Q: What does DFT (r2SCAN) give for N on O's site in amorphous In-Zn oxide (In:Zn = 1:2) (at an O site originally bonded to Zn at 2.00 Å, In at 2.08 Å, Zn at 2.09 Å, In at 2.09 Å) (remark: a learned potential made the glass; not checked against measurements, and a related check on crystals missed; one site in one model; may include the glass's own relaxation)?
A: The (+1/−1) charge transition level above the VBM is 0.81 eV.

Task: estimate the G0W0@r2SCAN + r2SCAN relaxation energies result for Ti incorporated on the Hf sublattice in ordered Hf0.5Zr0.5O2 (space group Cmmm) (remark: less sure for a partly filled d or f shell; the host's gap may be too narrow; not converged with the cell's size; not checked against measurements).
Answer: (0/−1) charge transition level above the VBM 3.89 eV

Task: estimate the DD-RSH-CAM result for interstitial C in 2H-MoS2 (space group P63/mmc) (remark: a lower state may be missing; this method missed its lab check).
Answer: (0/−1) charge transition level above the VBM 0.74 eV, (0/−1) charge transition level below the CBM 0.72 eV, (−1/−2) charge transition level above the VBM 1.12 eV and (−1/−2) charge transition level below the CBM 0.35 eV

Task: estimate the DD-r2SCAN result for Mo incorporated on the Si sublattice in beta-carborundum (in its lowest form at each charge) (remark: not checked against measurements).
Answer: (+2/+1) charge transition level above the VBM 0.72 eV, pressure coefficient of the energy separation from the VBM up to the (+2/+1) level 6 meV/GPa and pressure coefficient of EC − ε(+2/+1) -8 meV/GPa